First-principles data

PBEsol run on HfSnO4, 2D form finished: mean NN distance = 2.088 Å, geometric thickness (center to center of the outermost atoms) = 1.976 Å, a-axis length = 3.202 Å, cell length b = 5.586 Å, average distance from the O site to its 3 nearest neighbors = 2.097 Å
PBEsol run on rocksalt InN (remark: doubtful) finished: mean NN distance = 2.320 Å, average distance from the In site to its 6 nearest neighbors = 2.320 Å
PBEsol run on In6AlP5As2 [R3m], +3% biaxial strain in the (0001) plane, other dimensions held finished: mean NN distance = 2.564 Å, shortest In–neighbor distance in the first coordination shell = 2.568 Å, largest In–ligand distance in the first coordination shell = 2.659 Å
r2SCAN run on Ag10Cu2Sn3Sb [Pm], +1.6% uniaxial strain along [010], other dimensions held finished: mean NN distance = 2.877 Å, shortest Sn–neighbor distance in the first coordination shell = 2.829 Å, largest Sn–ligand distance in the first coordination shell = 3.084 Å
PBE+D3(BJ) run on ZrPt3SSe7 [P3m1], on the lattice of TiPt3SSe7 finished: mean NN distance = 2.529 Å, average distance from the Zr site to its 6 nearest neighbors = 2.628 Å
LDA run on TiTaSi2 [Pmmm], on the lattice of TiVSi2 finished: mean NN distance = 2.525 Å, average distance from the Ta site to its 12 nearest neighbors = 2.657 Å
r2SCAN run on Hf2NbTi3C6 [C2/m], -3.6% biaxial strain in the (001) plane, other dimensions held finished: mean NN distance = 2.137 Å, shortest Ti–neighbor distance in the first coordination shell = 2.112 Å, largest Ti–ligand distance in the first coordination shell = 2.219 Å
PBEsol run on In2PAs [Cm], +1.6% biaxial strain in the (001) plane, other dimensions held finished: mean NN distance = 2.594 Å, shortest As–neighbor distance in the first coordination shell = 2.630 Å, largest As–ligand distance in the first coordination shell = 2.670 Å
PBE run on TaNbO5 [Pm], +1.5% uniaxial strain along [001], other dimensions held finished: mean NN distance = 1.936 Å, shortest Nb–neighbor distance in the first coordination shell = 1.882 Å, largest Nb–ligand distance in the first coordination shell = 2.330 Å
PBE run on MgHg3S4 [Amm2], on the lattice of MgCd3S4 finished: mean NN distance = 2.516 Å, average distance from the Hg site to its 4 nearest neighbors = 2.566 Å
r2SCAN run on CdSnSiGeO7 [P1], +2.4% uniaxial strain along [010], other dimensions held finished: mean NN distance = 1.769 Å, shortest O–neighbor distance in the first coordination shell = 1.618 Å, largest O–ligand distance in the first coordination shell = 1.771 Å
r2SCAN run on BeZn3S4 [P3m1], +2% biaxial strain in the (11-20) plane, other dimensions held finished: mean NN distance = 2.274 Å, shortest Be–neighbor distance in the first coordination shell = 2.134 Å, largest Be–ligand distance in the first coordination shell = 2.289 Å
PBE run on Li4GeSiSe6 [Cm], on the lattice of Li4GeSiS6 finished: mean NN distance = 2.307 Å, mean distance between the Se site and its first-shell neighbors = 2.364 Å
LDA run on GaInSe3, 2D form finished: mean NN distance = 2.561 Å, geometric thickness (center to center of the outermost atoms) = 6.285 Å, a-axis length = 3.761 Å, cell length b = 6.589 Å, average distance from the Ga site to its 6 nearest neighbors = 2.646 Å
PBE run on RbAgGeF6 [P3m1], +1.6% uniaxial strain along [0001], other dimensions held finished: mean NN distance = 2.031 Å, shortest Ge–neighbor distance in the first coordination shell = 1.831 Å, largest Ge–ligand distance in the first coordination shell = 1.846 Å
PBE run on Sc2TiSiO7 [Cm], -3.6% biaxial strain in the (001) plane, other dimensions held finished: mean NN distance = 1.761 Å, shortest O–neighbor distance in the first coordination shell = 1.608 Å, largest O–ligand distance in the first coordination shell = 2.071 Å
r2SCAN run on Sr2HfTiO6 [P4/mmm], +1% uniaxial strain along [100], other dimensions held finished: mean NN distance = 2.151 Å, shortest O–neighbor distance in the first coordination shell = 1.960 Å, largest O–ligand distance in the first coordination shell = 2.062 Å
PBEsol run on spinel HgAl2S4, on the lattice of HgCr2S4 finished: mean NN distance = 2.411 Å, average distance from the Al site to its 6 nearest neighbors = 2.403 Å
r²SCAN+D3(BJ) run on CuBr2 [C2/m], +1.6% biaxial strain in the (001) plane, other dimensions held finished: mean NN distance = 2.419 Å, shortest Br–neighbor distance in the first coordination shell = 2.419 Å, largest Br–ligand distance in the first coordination shell = 2.419 Å
PBEsol run on GaBSF4 [F-43m], on the lattice of InBSF4 finished: mean NN distance = 1.839 Å, average distance from the Ga site to its 16 nearest neighbors = 2.964 Å
PBEsol run on Ca2AgSn [Amm2], -2.4% uniaxial strain along [001], other dimensions held finished: mean NN distance = 3.058 Å, shortest Sn–neighbor distance in the first coordination shell = 2.947 Å, largest Sn–ligand distance in the first coordination shell = 3.185 Å
PBEsol run on HfTaAl3C4 [P-6m2], on the lattice of HfZrAl3C4 finished: mean NN distance = 2.091 Å, average distance from the Ta site to its 6 nearest neighbors = 2.339 Å
PBE run on Zr2NSe [P4/mmm], on the lattice of Zr2NS finished: mean NN distance = 2.467 Å, average distance from the Se site to its 6 nearest neighbors = 2.468 Å
PBE run on Zn2SnO4 [Fd-3m], on the lattice of Cd2SnO4 finished: mean NN distance = 2.147 Å, average distance from the Zn site to its 6 nearest neighbors = 2.284 Å